Computed values

Crystal	System	Method	Remark	Isotropic hyperfine coupling a$_{iso}$ of gallium-69 [MHz]	Principal ⁶⁹Ga hyperfine coupling constant of smallest magnitude [MHz]	⁶⁹Ga hyperfine coupling A$_{yy}$ (intermediate-magnitude principal value) [MHz]	Principal ⁶⁹Ga HFCC (largest in magnitude) [MHz]
amorphous InGaZnO_x (In/Ga/Zn molar ratio 2/3/1)	Ga atom (neighbours O at 1.81, 1.85 and 1.92 Å; nearest metal Zn at 3.00 Å; 2.37 Å from the defect) with the most spin in its sphere at an O vacancy holding one H (charge 0; as H on metal; the missing O was bonded to 1 In and 2 Ga; nearest metals Ga at 1.7 Å, In at 2.2 Å, Ga at 2.4 Å, Ga at 3.4 Å and Ga at 3.8 Å)	LAK on r2SCAN geometries	not checked against measurements; a learned potential made the glass; the isotropic part lacks core polarization; this form is never the stable one in HSE06	1759	1688	1689	1898